Within HSE, BaSr3Bi2S (I4mm) (remark: doubtful: the cell and its end members may not have kept one structure) is found to have a mixing energy relative to Sr4Bi2S and Ba4Bi2S in the I4/mmm structure of -38.49 meV/atom.